## Cd2MgS2Te (space group P3m1)
PET-OMat-S (machine-learned potential) results
Hill shear modulus: 14.16 GPa
aggregate Young's modulus Y (VRH): 38.41 GPa
elastic tensor component C11: 68.02 GPa
elastic tensor component C12: 33.24 GPa
elastic tensor component C13: 30.32 GPa
elastic tensor component C33: 77.19 GPa

## K₃Sc₃SeS₂Te₃ (space group Cm)
r2SCAN meta-GGA results
remark: doubtful
electron effective mass m*: 0.71 m_e

## Ca2ZnWO6 (space group I4/m)
DFT (PBEsol) results
theoretical minimum vertical band gap: 3.027 eV

## HgPSeS₂ (space group C2/m)
PET-OMAD-S+D3(BJ) (machine-learned potential) results
remark: without LO-TO splitting
highest phonon wavenumber at q = 0 (without LO–TO splitting): 561 cm-1

## Au₂In₂S₃Se (space group C2)
DFT (PBEsol) results
ΔEf: -0.31 eV per atom

## Ta₂Ti₃Mn (space group R3̄m)
DFT (PBEsol) results
bulk elastic modulus: 173 GPa

## Zr₂N (space group I4₁/amd)
TM results
density of states within about 0.2 eV of the Fermi energy: 0.415 states/eV per atom

## YRhC2 (space group Amm2), +2% uniaxial strain along [010]
PET-MAD-S 1.6 (machine-learned potential) results
remark: without LO-TO splitting
highest phonon wavenumber at q = 0 (without LO–TO splitting): 1405 cm-1